[r2SCAN meta-GGA] Pd₂PtCd in Cmmm: magnetization M = 0.00 μ_B/atom
[HSE06 hybrid DFT] CaBeO₂ in I4̄2d: magnetization M = 0.00 μ_B/atom
[r2SCAN meta-GGA] Th5Rh2 in C2/c, (110) surface: γ_surf = 1.29 J/m²
[r2SCAN meta-GGA] LaSbSe in Pnma: magnetization M = 0.00 μ_B/atom
[r²SCAN+rVV10] CaGa₂Te₄ in I422: cell volume per atom = 30.9 A^3/atom
[r²SCAN+rVV10] Sm2Se2S in Cmcm: bulk modulus B_0 = 75 GPa
[r2SCAN meta-GGA] YCo₂GeC in Cmcm: cell volume per atom = 13.5 A^3/atom
[r2SCAN meta-GGA] Sr₃FeN₃ in P6₃/m: calculated density = 4.52 g/cm³, energy above the lowest-energy combination of other phases = -37 meV/atom, atomization energy per atom = 4.29 eV/atom, N(E_F) = 0.03 per eV per atom
[r2SCAN meta-GGA] Be₁₅CoS₁₆ in I4̄3m: cell volume per atom = 14.7 A^3/atom
[derived from a search for surface states (r²SCAN)] SrGeO₄H₂ in I4̄2d: semi-local surface gap normalised to the bulk value, E_g,surf/E_g,bulk = 86 %
[r2SCAN meta-GGA] NiTeO4 in P21/c, (11-1) surface: IP = 7.15 eV
[r2SCAN meta-GGA] FeAsTe in P2₁/c, (100) surface plane, NM calculation: γ_surf = 0.82 J/m²
[r²SCAN+rVV10] Li₂HfTeO₆ in R3: magnetization M = 0.00 μ_B/atom
[r²SCAN+rVV10] 1T-PtS₂: calculated density = 7.68 g/cm³, energy above the lowest-energy combination of other phases = -98 meV/atom, atomization energy per atom = 4.54 eV/atom [lab value: density 7.7 g/cm³ (CdI2 type, single crystal, slightly Pt-deficient, hydrostatic weighing), cohesive energy 4.25 eV per atom (heats of formation)]
[r2SCAN meta-GGA] Ti₅Re₁₁ in Pm3̄m: shear elastic modulus = 158 GPa, Young's modulus = 402 GPa
[r2SCAN meta-GGA] YCrO₄F in P2₁/c: cell volume per atom = 13.1 A^3/atom